crystal, space group, method, energy of formation [eV per atom]
La2OSeF2, "R-3m, no. 166", GGA-PBEsol, -3.46